InAl3P2Sb2 (11-20) surface [R3m, #160], thickness t = 6.3 Å by HSE06 → theoretical lowest direct bandgap 0.814 eV